DFT results

freestanding (101)-oriented Hf0.5Zr0.5O2 thin film 8 cation layers thick, cut from the ferroelectric orthorhombic Pca2_1 phase, polarization along the c axis, alternating Hf/Zr layers, coverage of 3 NH3 per 37 Å² on each surface by r2SCAN+rVV10 (remark: not checked against measurements; it may have no barrier to the lower form; only metastable) => mean metal–ligand bond distance ⟨d⟩ in metal layer 7 numbered from the positive polar face 2.121 Å, mean metal–ligand bond distance ⟨d⟩ in metal layer 8 numbered from the positive polar face 2.154 Å